When monoclinic SnGeSiN4 [No. 11] is calculated with HSE06@PBE, the calculated widest gap near the Fermi level is 2.892 eV and the calculated gap between filled and empty levels is 2.892 eV.

When monoclinic Pb8TeSSe6 [No. 10] is calculated with rev-vdW-DF2 (remark: doubtful: the gap is so narrow that the bands may be inverted), the hole mass (harmonic mean over directions) is 0.119 m_e.

When monoclinic Ga6PAs2Sb3 [No. 6] is calculated with PBE, the volume is 26.2 Å³/atom.

When a (010) slab of monoclinic Hf4ZnSn [No. 12] (7.3 Å thick film) is calculated with LDA (remark: doubtful: it includes the strain energy of another functional's geometry), the surface energy is 2.07 J/m2.

We ran rev-vdW-DF2 on Sn substituting for Sb (site 2 of 2) in Sb4Se3Te3 [P-1] (1 in 12) and found that its lattice constant a is 4.179 Å, its lattice constant b is 7.232 Å, its lattice constant c is 10.18 Å, its mean distance from the doped site to its 6 nearest neighbours is 3.053 Å and its change in volume per atom is -0.310 %.

We ran LDA on the (100) surface of KLaTi2O6 [I-42m] (5.5 Å film) (remark: doubtful: it includes the strain energy of another functional's geometry) and found that its surface energy is 1.08 J/m2.

We ran r2SCAN on a (11-20) slab of rhombohedral CuInO2 [No. 160] (6.9 Å thick film) and found that its ionization energy is 4.70 eV.

We ran HSE06 on the (11-20) surface of Ga2Al3PSb4 [R3m] (8.5 Å film) and found that its ionization energy is 5.25 eV.